Simulation summary

Crystal  Symmetry  System  Method  Result
WVS2Se2  -  isolated sheet, constrained to the NbWS2Se2 lattice  DFT-PBEsol  density of states within about 0.2 eV of the Fermi level 0.528 states/eV per atom
monoclinic BaSb2  No. 11  -  PET-OMat-S (machine-learned potential)  formation energy -0.71 eV/atom
trigonal SnSSe  No. 164  (0001) plane strained biaxially by -0.8%  PBE0@PBE  calculated smallest direct gap 2.539 eV
half-Heusler FeTaSb  No. 216  -  WC  volume 17.1 Å³/atom
HfSnSe4  P4/mmm  at 2 GPa  DFT-PBE  density of states within about 0.2 eV of the Fermi level 0.576 states/eV per atom
tetragonal HgCs2F4  No. 139  +3% equibiaxial strain in (001), other strain components zero  B3LYP  calculated band gap 4.29 eV
NbTa  Pm-3m  -  DFT (LDA)  calculated band gap 0.00 eV
InAl3N4  P3m1  -  GW (G₀W₀@PBE)  calculated smallest direct gap 2.590 eV